DFT results

* P (space group #53): HSE06 theoretical band gap 0.3 eV [measured: P (black, Cmce): band gap = 0.31 eV (electrical and photoconductivity measurements)]
* Gd6CoCl10 (space group #2): r2SCAN+rVV10 theoretical least direct gap 0.44 eV
* V2MoPt (space group #123): r²SCAN bulk modulus 214 GPa
* Rb3MgGe2Br9 (space group #164): r2SCAN+rVV10 mean Bader charge (Rb) 0.88 e, mean Bader charge (Mg) 1.71 e, mean Bader charge (Ge) 1.03 e, mean Bader charge (Br) -0.71 e
* GaNH2 (space group #156): r2SCAN+rVV10 electrons per atom (filled shells, H 1s) 0.8, band centre from the valence band top (filled shells, H 1s) -2.60 eV
* C8H8AgF3N4O3S (space group #2): r2SCAN+rVV10 electrons per atom (filled shells, N 2p) 3.3, band centre from the valence band top (filled shells, N 2p) -5.25 eV, electrons per atom (filled shells, H 1s) 0.6, band centre from the valence band top (filled shells, H 1s) -5.63 eV, electrons per atom (filled shells, S 3p) 1.4, band centre from the valence band top (filled shells, S 3p) -6.91 eV
* SrGaF5 (space group #19): r²SCAN energy of formation -3.5 eV per atom
* FePS (space group #31): r²SCAN electrons per atom (filled shells, Fe 3d) 6.9, band centre from the Fermi level (filled shells, Fe 3d) -2.29 eV, electrons per atom (filled shells, P 3p) 3.4, band centre from the Fermi level (filled shells, P 3p) -4.27 eV, electrons per atom (filled shells, S 3p) 4.4, band centre from the Fermi level (filled shells, S 3p) -5.10 eV
* Ga3Al8 (space group #12): r²SCAN shear modulus 27.1 GPa, Young's modulus 73.2 GPa, Poisson ratio 0.35, density 3.96 g/cm³, hydrostatic bulk modulus 82.2 GPa, universal anisotropy index 0.11
* ZrSnF6 (space group #13): r2SCAN+rVV10 electron mass (at 3° from c) 0.68 m_e, electron mass (at 3° from the normal to the bc plane) 2.1 m_e, electron mass (along b) 11 m_e
* NiPd(BO3)2 (space group #148): r2SCAN+U shifted to the HSE06 gap refractive index at long wavelengths 2.41, electronic permittivity 5.79, refractive index at 589 nm 2.61, birefringence at long wavelengths 0.240, birefringence at 589 nm 0.304, Abbe number 7.8
* Mg2OSe (space group Pmmn): HSE06 theoretical least direct gap 3.62 eV, theoretical band gap with spin-orbit coupling 3.55 eV
* Cu4Zn8Sn (space group #139): r²SCAN shear modulus 10.3 GPa, Young's modulus 29.9 GPa, Poisson ratio 0.45, density 7.97 g/cm³, hydrostatic bulk modulus 102 GPa, universal anisotropy index 15
* ScMg15 (space group P-6m2): r²SCAN bulk modulus 41 GPa
* Ag2CoF6 (space group #136): r2SCAN+U states at the Fermi level per eV per atom of its element (Ag 4d) 1.20, states at the Fermi level per eV per atom of its element (Co 3d) 0.054, states at the Fermi level per eV per atom of its element (F 2p) 0.18
* Na5NbO5 (space group C2/c): r²SCAN electron density of states mass 0.57 m_e, effective density of conduction states at 300 K 1.1e+19 per cm³, distance to the next conduction band 0.75 eV, hole mass 11 m_e, hole density of states mass 11 m_e, effective density of valence states at 300 K 8.9e+20 per cm³